r²SCAN predicts that CeFe2Al3 (P6/mmm) (remark: not the ground state; doubtful) has a calculated Eg of 0.00 eV.

HSE06 gives ordered Ga0.25Al0.75P (Pmm2) (+1.5% equibiaxial strain in (100), other strain components zero) a calculated Eg of 2.27 eV.

HSE06 gives Sc2CrAuC (Cmmm) (two-up, one-down spin sequence) a calculated Eg of 0.00 eV.

HSE06 predicts that Cs2U2O7 (C2/m) (biaxially strained by +0.75% in the (001) plane) has a calculated Eg of 3.54 eV.

TASK gives YRhH6 (R-3m) ([0001] axis strained by -3%, remaining dimensions unchanged) a calculated Eg of 1.83 eV.

M06-SX gives TlVF8 (Amm2) ([001] axis strained by +2%, remaining dimensions unchanged) a calculated Eg of 3.77 eV.

HSE06 gives RbAlSe2O8 (P-3m1) (at 16 GPa) a calculated Eg of 5.67 eV.

PBEsol predicts that CGe13Si2 (P3m1) (biaxially strained by +2% in the (0001) plane) has a calculated Eg of 0.00 eV.

SOGGA predicts that Ti3V2N4 (C2/m) (at p = 8 GPa) has a calculated Eg of 0.00 eV.

HSE06+D3 predicts that HgP2 (P6_3/mmc) has a calculated Eg of 0.36 eV.

SCAN+rVV10 gives V3B4 (Immm) (+3% shear strain between [001] and [010]) a calculated Eg of 0.00 eV.

DD-PBE0 predicts that K2Ga2As3 (P21/c) (+1.5% uniaxial strain along [100]) has a calculated Eg of 1.64 eV.

HSE06 gives PdNiCuSn (Pmmm) (applied [001]–[010] shear of +3.6%) a calculated Eg of 0.00 eV.

TASK predicts that C2H8ClN5O (P-1) (uniaxially strained by -3% along [001]) has a calculated Eg of 5.35 eV.

r²SCAN predicts that PbHfN2O8 (P-3) has a calculated Eg of 4.31 eV.

HSE06+D3 predicts that CCl3F3Si (C2/m) (at p = 2 GPa) has a calculated Eg of 7.78 eV.

r2SCANh gives MnZnF4 (P1) (remark: not the ground state) a calculated Eg of 3.18 eV.

TM predicts that rock-salt TiC (Fm-3m) (uniaxially strained by -1% along [110]) has a calculated Eg of 0.00 eV.

When unstrained CuAl0.5Ga0.5Se2 (alloy) is measured, the band gap is 2.21 eV (single crystal, 10 K, from A exciton series, wavelength-modulated reflectivity). PBEsol+D3(BJ) predicts that Cu2GaAlSe4 (Aem2) (+3.6% biaxial strain in the (001) plane, other dimensions held) has a calculated Eg of 0.00 eV.

r²SCAN gives W6Mo3Cr3C7N5 (P1) (biaxially strained by +1% in the (001) plane) a calculated Eg of 0.00 eV.

MGGAC gives FeCo4Ni2 (R3m) (biaxially strained by -1.5% in the (0001) plane) a calculated Eg of 0.00 eV.

AM05 gives Sc3Se2S2 (C2/m) a calculated Eg of 0.00 eV.

HSE06 gives Fe3GaC2 (P63/mmc) a calculated Eg of 0.00 eV.

HSE06 predicts that Ga3BN3As (Cm) (at p = 9 GPa) has a calculated Eg of 0.00 eV.

HISS predicts that Au3Cu7 (C2/m) (+2.4% uniaxial strain along [100]) has a calculated Eg of 0.00 eV.

r²SCAN predicts that Mg6Te5Se (C2/m) (applied [001]–[010] shear of +3.6%) has a calculated Eg of 0.89 eV.

HSE06 predicts that K2Li2SeTe (P4mm) has a calculated Eg of 3.24 eV.

HSE06 gives K2Fe2AlGaH12 (C2) (biaxially strained by +1.5% in the (001) plane) a calculated Eg of 3.50 eV.

HSE06 predicts that AgBi3As2Te2 (P-4m2) has a calculated Eg of 0.00 eV.

r2SCANh predicts that HfSn2S5Se (Cm) (at p = 0.5 GPa) has a calculated Eg of 1.44 eV.

PBEsol predicts that IrNi4 (I4/mmm) has a calculated Eg of 0.00 eV.

BEEF-vdW gives Pt3PdS8 (R-3m) a calculated Eg of 0.77 eV.